{"formula": "Fe2Pd3Ag3", "sg": "P4mm", "case": "at the lattice parameters of Fe2Co3Ag3", "xc": "PBE", "magnetization M [Bohr magnetons per atom]": 0.89}
{"formula": "EuCo2Si2", "sg": "I4/mmm", "xc": "PBE", "volume [Å^3/atom]": 15.4}
{"formula": "Pb4S2SeTe", "sg": "Cmmm", "xc": "PET-OMAD-S (machine-learned potential)", "volume [Å^3/atom]": 28.5}
{"formula": "Cu6SeS5", "sg": "Cm", "case": "-2.4% (010) biaxial strain", "xc": "LDA", "density of states within about 0.4 eV of the Fermi energy [states/eV per atom]": 0.358}